Calculated properties

formula  case  functional  remark  calculated pre-kick E_gap of the slab [eV]
HF/Ge(100) at a coverage of 3.1 HF per nm² (starting from the clean p(2×2) buckled-dimer surface)  recoil ejection of GeF from the surface, kick along the outward normal to the group GeF as a whole, which has 3 Ge-Ge bonds to the surface and whose Ge lies 1.66 Å below the highest atom, 1.28 nm² cell at 0 K  DFT (r2SCAN)  on a coarse k-mesh that may miss the band edges  1.42
S-substituted reconstructed clean monoclinic HfO2(001), with 0.9 S per nm² on O sites  recoil ejection of S from the surface, kick along the outward normal to the S atom, which has 3 S-Hf bonds to the surface and is outermost, 1.06 nm² cell at 0 K  DFT (r2SCAN)  on a coarse k-mesh that may miss the band edges  3.65